Simulation summary

crystal; case; functional; remark; lattice thermal conductivity reduction at 300 K [%]; defect contribution to the thermal resistivity at 300 K [m K/kW]
β-SiC; Ba-on-C substitution, [defect] = 1×10²⁰ cm⁻³, q = +4, ignoring scattering from mobile carriers; PBEsol (partly with r²SCAN force constants) + T-matrix and Boltzmann transport; "the same calculation in r2SCAN missed its lab check on dopants that give free carriers; the defect's scattering is probably a little low; from a small supercell, whose images affect the defect strongly"; 72; 5.2